Calculated properties

According to r2SCAN, orthorhombic GaAlO3 in Pna21, no. 33 has a lowest principal piezoelectric d coefficient (E ∥ polar axis) of -1.2 pC/N, a maximum thickness-shear electromechanical coupling coefficient k² of 2.3 %, a maximum e31,f of 0.45 C m⁻² and a maximum energy harvesting figure of merit e31,f²/ε of 1.7 GPa.

According to PBEsol, orthorhombic ordered Sc0.25Al0.75N in Pmn21, no. 31 has a lowest principal piezoelectric d coefficient (E ∥ polar axis) of -6.2 pC/N, a maximum thickness-shear electromechanical coupling coefficient k² of 17.7 %, a maximum e31,f of 1.95 C m⁻² and a maximum energy harvesting figure of merit e31,f²/ε of 29.0 GPa.

According to PBEsol, rhombohedral AlO(OH) in R3m, no. 160 has a lowest principal piezoelectric d coefficient (E ∥ polar axis) of 1.4 pC/N, a maximum thickness-shear electromechanical coupling coefficient k² of 22.4 %, a maximum e31,f of 0.69 C m⁻² and a maximum energy harvesting figure of merit e31,f²/ε of 6.0 GPa.

At the r2SCAN level, monoclinic La2Ti2O7 shows a lowest principal piezoelectric d coefficient (E ∥ polar axis) of -7.2 pC/N, a maximum thickness-shear electromechanical coupling coefficient k² of 5.7 %, a maximum e31,f of 1.38 C m⁻² and a maximum energy harvesting figure of merit e31,f²/ε of 3.5 GPa.

At the r2SCAN level, monoclinic Y2Ti2O7 in P21, no. 4 shows a lowest principal piezoelectric d coefficient (E ∥ polar axis) of -2.2 pC/N, a maximum thickness-shear electromechanical coupling coefficient k² of 1.0 %, a maximum e31,f of 0.48 C m⁻² and a maximum energy harvesting figure of merit e31,f²/ε of 0.9 GPa.

At the r2SCAN level, tetragonal NaBa4Sc2B8O18ICl2 in P42nm, no. 102 shows a lowest principal piezoelectric d coefficient (E ∥ polar axis) of -2.7 pC/N, a maximum thickness-shear electromechanical coupling coefficient k² of 4.4 %, a maximum e31,f of 0.38 C m⁻² and a maximum energy harvesting figure of merit e31,f²/ε of 1.8 GPa.

At the r2SCAN level, rhombohedral KNbO3 in R3m shows a lowest principal piezoelectric d coefficient (E ∥ polar axis) of 5.3 pC/N and a maximum thickness-shear electromechanical coupling coefficient k² of 89.8 %.